Task: estimate the HSE06 on r2SCAN+rVV10 geometries result for polar orthorhombic (Pca21) ZrO2 with Y on 12.5% of the cation sites and compensating vacancies on 3.12% of the O sites ((001)-oriented film at +2% epitaxial strain, biaxial, one Zr28Y4O62 special quasirandom structure, uniform switching in which polar layers become spacers and vice versa) (remark: a more distorted form of the stress-free polar phase is lower).
Answer: theoretical band gap (at the transition state) 5.01 eV

Q: What does r2SCAN+rVV10 give for rutile TiO2 with 1 B for Ti and 1 F for O in 16 formula units (lowest arrangement found, stress-free, space group P1) (remark: not checked against measurements; the rutile cell can't hold a distortion that may lower it)?
A: The theoretical band gap is 2.35 eV.

Task: estimate the DFT-HSE06 result for polar orthorhombic (Pca21) HfO2 with Al on 6.25% of the cation sites and H on 3.12% of the anion sites (stress-free, one quasi-random Hf30Al2O62H2 cell) (remark: not checked against measurements).
Answer: theoretical band gap (counting any defect levels) 5.83 eV

Task: estimate the HSE06 on r2SCAN+rVV10 geometries result for zinc blende AlN with Li on 2.08% of the cation sites and Si on 4.17% of the cation sites (stress-free, one quasi-random Al45Si2LiN48 cell) (remark: this method missed its lab check).
Answer: theoretical band gap (counting any defect levels) 3.38 eV

Task: estimate the DFT-HSE06 result for tetragonal (P42/nmc) Hf0.75Zr0.25O2 with Si on 3.12% of the cation sites (stress-free, one quasi-random Hf23Zr8SiO64 cell) (remark: not checked against measurements; the tetragonal cell is distorted, and is tetragonal only on average).
Answer: theoretical band gap (counting any defect levels) 5.83 eV

Q: What does r2SCAN+rVV10 give for B1 BaO with 1 substitutional Ca on the Ba sublattice per 16-formula-unit supercell (R3m symmetry, under stress-free conditions) (remark: not checked against measurements)?
A: The theoretical band gap is 2.32 eV.

Q: What does r2SCAN+rVV10 give for polar orthorhombic (Pca21) ZrO2 with Zn on 3.12% of the cation sites and compensating vacancies on 1.56% of the O sites ((001) film, in-plane biaxial strain +2%, a single quasi-random Zr31ZnO63 configuration) (remark: not checked against measurements)?
A: The theoretical band gap (counting any defect levels) is 3.80 eV.

Task: estimate the HSE06 on r2SCAN+rVV10 geometries result for zinc blende AlN with As on 4.17% of the anion sites (stress-free, Al48N46As2 cell) (remark: this method missed its lab check).
Answer: theoretical band gap (counting any defect levels) 3.10 eV

Task: estimate the HSE06 on r2SCAN+rVV10 geometries result for zb-AlN:Zn,Ge with Zn on 12.5% and Ge on 12.5% of cation sites (zero stress, one Al36Zn6Ge6N48 special quasirandom structure (SQS)) (remark: this method missed its lab check).
Answer: theoretical band gap (counting any defect levels) 3.52 eV

Q: What does HSE06 on r2SCAN+rVV10 geometries give for polar orthorhombic (Pca21) ZrO2 with Be on 3.12% of the cation sites and compensating vacancies on 1.56% of the O sites (film orientation (001), 0% biaxial strain, single quasi-random Zr31BeO63 supercell, lowest unconstrained path located for switching 32 formula units)?
A: The theoretical band gap (at the transition state) is 5.58 eV.

Task: estimate the HSE06 on r2SCAN+rVV10 geometries result for GaN in the flat-layer P6_3/mmc-type hexagonal structure (planarity imposed), with Zn on 8.33% and Hf on 8.33% of cation sites (in-plane lattice fixed to that of wurtzite (0001) at -2% biaxial strain, one Ga40Zn4Hf4N48 special quasirandom structure) (remark: this method missed its lab check).
Answer: theoretical band gap (counting any defect levels) 2.80 eV

Q: What does HSE06 on r2SCAN+rVV10 geometries give for GaN in the flat-layer P6_3/mmc-type hexagonal structure (planarity imposed), with Li on 16.7% and Ta on 16.7% of cation sites (zero stress, one Ga32Li8Ta8N48 special quasirandom structure (SQS)) (remark: this method missed its lab check)?
A: The theoretical band gap (counting any defect levels) is 0.98 eV.